SiO2/Si(110) graded interface with Sb substituted for Si, 1.59×10¹⁴ atoms/cm² by HSE06 (remark: another sort of site lies lower; a nearly equal site gives another shift; includes band bending; an idealized interface; this method failed its lab check) → upward shift of the SiO2 band edges relative to silicon caused by the dopant -0.55 eV